Sr3Ir8Ge7Si (Amm2), (001) surface
functional: the study of adsorption in BEEF-vdW (on RPBE's structures)
BEEF-vdW error estimate for E_ads(H): 0.13 eV
σ(E_ads) of CO from the BEEF-vdW ensemble: 0.12 eV
BEEF-vdW error estimate for the adsorption energy of H relative to that of CO: 0.10 eV

palladium indium tin boride Pd6InSnB (F-43m), (111) surface plane, slab: large
functional: the study of adsorption in BEEF-vdW (on RPBE's structures)
BEEF-vdW error estimate for E_ads(H): 0.12 eV
BEEF-vdW error estimate for E_ads(S): 0.26 eV
σ_BEEF-vdW(ΔE_ads(H) − ΔE_ads(S)): 0.18 eV

NbSiP (001) (P4/nmm), slab: large
functional: the study of adsorption in BEEF-vdW (on RPBE's structures)
BEEF-vdW error estimate for E_ads(H): 0.06 eV

zirconium tantalum carbide ZrTa2C (Cmmm), (100) surface plane
functional: the study of adsorption in BEEF-vdW (on RPBE's structures)
BEEF-vdW error estimate for E_ads(H): 0.09 eV